Computed values

At the HSE level, the As(S) defect in Li4SSe in R-3m, no. 166 (dopant: As, 25%) shows a calculated widest gap near the Fermi level of 1.768 eV, a calculated gap between filled and empty levels of 0.345 eV, a net spin moment of the cell of 1 μB and a largest spin moment on one atom of 0.340 μB. At the GGA-PBEsol level, the Va(Te)^{0} defect in a sheet of Pt2Se3Te (relative to the pure elements, supercell of 24 atoms) shows a formation energy of 2.0 eV. At the MS2 level, Si2GeSn in P3m1, no. 156 shows a density of states within about 0.4 eV of the Fermi level of 0.069 states/eV per atom. According to GGA-PBE, YNi2P2(100) in I4/mmm, no. 139 (5.7 Å thick layer) has a calculated band gap of 0.0 eV. According to GGA-PBE, NaLi3C2O6 in C2/m, no. 12 (remark: doubtful) has a hole mass (harmonic mean over directions) of 2.716 m_e. At the PBE+D3(BJ) level, Sc3NSe3 in P-62m shows a density of states within about 0.4 eV of the Fermi level of 0.090 states/eV per atom. At the GGA-PBE level, SnGe in P4/nmm, no. 129 shows a density of states within about 0.4 eV of the Fermi level of 0.499 states/eV per atom. At the GGA-PBEsol level, Au3Zn(111) in Pm-3m, no. 221 (7.0 Å thick layer) shows a mean distance to the nearest neighbour of 2.817 Å, a distance between the film's outermost nuclei of 4.706 Å and a shortest distance between two atoms of 2.803 Å. According to TPSS, the Ga(Ge) defect (next to 1 Ge and 3 Si) in SnGe2Si5 in P3m1, no. 156 (site fraction 1/8) has a density of states within about 0.4 eV of the Fermi level of 0.085 states/eV per atom. At the PET-OMat-S (machine-learned potential) level, the Ge(Al) defect (site 2 of 2) in In2AlN3 in P3m1, no. 156 (site fraction 1/6) shows a substitution energy of 2.9 eV. At the GGA-PBE level, Zr5Al2C3 in C2/m, no. 12 shows a density of states within about 0.4 eV of the Fermi level of 0.349 states/eV per atom. At the PBE0@PBE level, rutile magnesium fluoride(001) (9.3 Å thick layer) shows an electron affinity of 1.3 eV. According to RPBE, Mg5S4Te(11-20) in R-3m, no. 166 (5.7 Å thick layer) (remark: doubtful: it includes the strain energy of another functional's geometry) has a surface energy of 0.8 J/m². At the MS2 level, hafnium titanate(001) in P21, no. 4 (5.0 Å thick layer) shows an ionization energy of 4.8 eV. According to GGA-PBE, a 2D form of NaLiNb2Br12 in Pc, no. 7 (N = 2 layers) (remark: doubtful) has an ionization energy of 6.6 eV. At the PET-OMat-S (machine-learned potential) level, VNiSi in F-43m shows a bulk modulus of 158 GPa. At the PET-OMat-S (machine-learned potential) level, Ni2Cu5 in C2/m, no. 12 shows a bulk modulus of 162 GPa. At the GGA-PBEsol level, the (110) facet of sinoite (disilicon dinitride oxide) (18.8 Å thick layer) shows a mean distance to the nearest neighbour of 1.663 Å, a distance between the film's outermost nuclei of 17.21 Å and a shortest distance between two atoms of 1.607 Å. According to GGA-PBE, Ge4S2SeTe(010) in Cm, no. 8 (4.0 Å thick layer) has a calculated smallest direct gap of 1.078 eV. At the LDA level, a neutral Bi-on-Te antisite in Bi2O2Te in I4/mmm (25-atom cell, from the pure elements) shows a formation energy of 1.5 eV. At the GGA-PBEsol level, CoFe(010) in Cmme, no. 67 (5.9 Å thick layer) shows a work function of 5.0 eV. According to GGA-PBEsol, a neutral Te interstitial in PdTe2 in Pa-3 (24-atom cell, Te-rich) (remark: doubtful) has a formation energy of 4.0 eV. At the GGA-PBEsol level, silicon carbide(11-20) in P-6m2, no. 187 (6.2 Å thick layer) (remark: doubtful: it includes the strain energy of another functional's geometry) shows a surface energy of 2.0 J/m². When SiC (phase not stated) is measured, the mean surface energy is 2.8 J/m² (ceramic). According to GGA-PBEsol, zinc-blende gallium arsenide(110) in F-43m, no. 216 (4.0 Å thick layer) has an electron affinity of 3.7 eV. As measured, it has an electron affinity of 4.07 eV (single crystal, (110) face, photoelectric threshold minus gap).